DFT results

formula & system & functional & remark & result \\
\hline
monoclinic HfO$_{2}$ (-111) slab, initially bare and then modified by exchanging O for 2 F (10.7 per nm²) & recoil ejection of HfF2 from the surface, T = 0 K, supercell area 1.31 nm², outward normal recoil of the whole HfF$_{2}$ species, with its Hf atom 1.63 Å deeper than the topmost atom and 4 Hf–F bonds to the surface & r2SCAN meta-GGA & not checked against measurements & frozen-atom removal energy (to take neutral HfF2 far away with every atom frozen) 15.72 eV \\
pristine Si(100) in the p(2×2) buckled-dimer reconstruction after an uptake of 5.1 HBr nm⁻² & recoil ejection of H from the surface, H recoil perpendicular to and away from the surface, site 1.07 Å below the outermost atom, 1 H–Si surface bond, cell area 1.18 nm², 0 K & RPBE on r2SCAN geometries & the same calculation in r2SCAN missed its lab check on differences between elements' cohesive energies & frozen-atom removal energy (to take neutral H far away with every atom frozen) 3.41 eV \\